Simulation summary

Zn2TeSe in R3m by r2SCAN+rVV10 -> electron effective mass 0.14 m₀
Cr2CoB2 in P4/mbm by r2SCAN -> mean atomic spin moment of chromium including its induced spin density 1.47 μ_B, mean atomic spin moment of cobalt including its induced spin density 1.68 μ_B
tetragonal Ba12Sr3Mg in No. 123 by r2SCAN -> magnetization M 0.01 Bohr magnetons per atom
Zr(HPO3)2 in P-3 by r2SCAN+rVV10 -> bulk-to-shear modulus ratio 1.12, speed of sound (longitudinal) 4.50 km s⁻¹, shear wave velocity 2.88 km s⁻¹, mean sound velocity vm 3.16 km s⁻¹, Debye temperature θD 408 K, glass limit of κ_lat 1.1 W/mK